Within r2SCAN, Sc6As3P2Se (C2/m) is found to have an absorption of a small sphere in water (400 to 700 nm) of 12 μm²/μm³ and an absorption of a small sphere in water (700 to 1350 nm) of 4.8 μm²/μm³.

ZrTiRu (P4/nmm) was studied in r2SCAN, where its absorption of a small sphere in water (400 to 700 nm) equals 10 μm²/μm³ and its absorption of a small sphere in water (700 to 1350 nm) equals 4.5 μm²/μm³.

Sr2Pd6SnP (R-3m) was studied in r2SCAN, where its absorption of a small sphere in water (400 to 700 nm) equals 22 μm²/μm³ and its absorption of a small sphere in water (700 to 1350 nm) equals 7.9 μm²/μm³.

Within r2SCAN, Mg2Rh5ZnP2 (P4/mbm) is found to have an absorption of a small sphere in water (400 to 700 nm) of 20 μm²/μm³ and an absorption of a small sphere in water (700 to 1350 nm) of 5.3 μm²/μm³.

HgS (mercuric sulfide) (P42/mnm) was studied in r2SCAN+rVV10, where its absorption of a small sphere in water (400 to 700 nm) equals 7.0 μm²/μm³ and its absorption of a small sphere in water (700 to 1350 nm) equals 2.9 μm²/μm³.

Within r2SCAN, Pt5AgSi (P4/mmm) is found to have an absorption of a small sphere in water (400 to 700 nm) of 17 μm²/μm³ and an absorption of a small sphere in water (700 to 1350 nm) of 4.4 μm²/μm³.

BaAuAl2 (R-3m) was studied in r2SCAN, where its absorption of a small sphere in water (400 to 700 nm) equals 18 μm²/μm³ and its absorption of a small sphere in water (700 to 1350 nm) equals 9.6 μm²/μm³.

Within r2SCAN, Ca2Pd3Ge (R-3m) is found to have an absorption of a small sphere in water (400 to 700 nm) of 26 μm²/μm³ and an absorption of a small sphere in water (700 to 1350 nm) of 5.1 μm²/μm³.

Within r2SCAN, SnMo6Se8 (R-3) is found to have an absorption of a small sphere in water (400 to 700 nm) of 7.4 μm²/μm³ and an absorption of a small sphere in water (700 to 1350 nm) of 2.4 μm²/μm³.

Within r2SCAN, ordered Hf0.5Zr1.5SnC (P3m1) is found to have an absorption of a small sphere in water (400 to 700 nm) of 14 μm²/μm³ and an absorption of a small sphere in water (700 to 1350 nm) of 6.7 μm²/μm³.

Within r2SCAN, Zr6FeAu2 (P-62m) is found to have an absorption of a small sphere in water (400 to 700 nm) of 15 μm²/μm³ and an absorption of a small sphere in water (700 to 1350 nm) of 5.0 μm²/μm³.

Ta3WMo8 (Immm) was studied in r2SCAN, where its absorption of a small sphere in water (400 to 700 nm) equals 9.7 μm²/μm³ and its absorption of a small sphere in water (700 to 1350 nm) equals 4.0 μm²/μm³.

Mg54Ag17 (Immm) was studied in r2SCAN, where its absorption of a small sphere in water (400 to 700 nm) equals 8.2 μm²/μm³ and its absorption of a small sphere in water (700 to 1350 nm) equals 1.9 μm²/μm³.

Sr2RhPtSn4 (Amm2) was studied in r2SCAN, where its absorption of a small sphere in water (400 to 700 nm) equals 18 μm²/μm³ and its absorption of a small sphere in water (700 to 1350 nm) equals 9.0 μm²/μm³.

Within r2SCAN+rVV10, CaSb2 (calcium diantimonide) (P21/m) is found to have an absorption of a small sphere in water (400 to 700 nm) of 14 μm²/μm³ and an absorption of a small sphere in water (700 to 1350 nm) of 3.4 μm²/μm³.

TiCrB (C2/m) was studied in r2SCAN, where its absorption of a small sphere in water (400 to 700 nm) equals 10 μm²/μm³ and its absorption of a small sphere in water (700 to 1350 nm) equals 4.3 μm²/μm³.

ZrAgAu2 (Pmmn) was studied in r2SCAN, where its absorption of a small sphere in water (400 to 700 nm) equals 21 μm²/μm³ and its absorption of a small sphere in water (700 to 1350 nm) equals 5.7 μm²/μm³.

Within r2SCAN, Y3Ru2Rh (P4/mmm) is found to have an absorption of a small sphere in water (400 to 700 nm) of 20 μm²/μm³ and an absorption of a small sphere in water (700 to 1350 nm) of 7.9 μm²/μm³.

HfSe (P-6m2) was studied in r2SCAN, where its absorption of a small sphere in water (400 to 700 nm) equals 12 μm²/μm³ and its absorption of a small sphere in water (700 to 1350 nm) equals 3.2 μm²/μm³.

Sc3Hf5As8 (R-3m) was studied in r2SCAN, where its absorption of a small sphere in water (400 to 700 nm) equals 15 μm²/μm³ and its absorption of a small sphere in water (700 to 1350 nm) equals 13 μm²/μm³.

Pd2SbTe3 (P-3m1) was studied in r2SCAN, where its absorption of a small sphere in water (400 to 700 nm) equals 14 μm²/μm³ and its absorption of a small sphere in water (700 to 1350 nm) equals 3.3 μm²/μm³.

YNi2Te3 (P21/m) was studied in r2SCAN, where its absorption of a small sphere in water (400 to 700 nm) equals 19 μm²/μm³ and its absorption of a small sphere in water (700 to 1350 nm) equals 14 μm²/μm³.

Within r2SCAN, Ag3Zn5 (Cmmm) is found to have an absorption of a small sphere in water (400 to 700 nm) of 13 μm²/μm³ and an absorption of a small sphere in water (700 to 1350 nm) of 3.2 μm²/μm³.

TiMnCo2Ir2Ga2 (P-4m2) was studied in r2SCAN, where its absorption of a small sphere in water (400 to 700 nm) equals 7.6 μm²/μm³ and its absorption of a small sphere in water (700 to 1350 nm) equals 3.2 μm²/μm³.

LaPdGeP (P4/nmm) was studied in r2SCAN, where its absorption of a small sphere in water (400 to 700 nm) equals 11 μm²/μm³ and its absorption of a small sphere in water (700 to 1350 nm) equals 11 μm²/μm³.

Within r2SCAN, KY2Ti2O5S2 (P4/mmm) is found to have an absorption of a small sphere in water (400 to 700 nm) of 0.91 μm²/μm³ and an absorption of a small sphere in water (700 to 1350 nm) of 4.8 μm²/μm³.

LaMg4Ga2 (Cmmm) was studied in r2SCAN, where its absorption of a small sphere in water (400 to 700 nm) equals 13 μm²/μm³ and its absorption of a small sphere in water (700 to 1350 nm) equals 4.7 μm²/μm³.

Within r2SCAN, MgWIr2 (P4/mmm) is found to have an absorption of a small sphere in water (400 to 700 nm) of 12 μm²/μm³ and an absorption of a small sphere in water (700 to 1350 nm) of 5.0 μm²/μm³.

Within r2SCAN, MgPdSi2 (P21/m) is found to have an absorption of a small sphere in water (400 to 700 nm) of 14 μm²/μm³ and an absorption of a small sphere in water (700 to 1350 nm) of 6.6 μm²/μm³.

HfPd9Ga2 (P4/mmm) was studied in r2SCAN, where its absorption of a small sphere in water (400 to 700 nm) equals 12 μm²/μm³ and its absorption of a small sphere in water (700 to 1350 nm) equals 4.2 μm²/μm³.

ordered Ti2Sn0.5Ge0.5N (P-6m2) was studied in r2SCAN, where its absorption of a small sphere in water (400 to 700 nm) equals 16 μm²/μm³ and its absorption of a small sphere in water (700 to 1350 nm) equals 6.2 μm²/μm³.

Within r2SCAN, Cu6MgO8 (Fm-3m) is found to have an absorption of a small sphere in water (400 to 700 nm) of 18 μm²/μm³ and an absorption of a small sphere in water (700 to 1350 nm) of 9.8 μm²/μm³.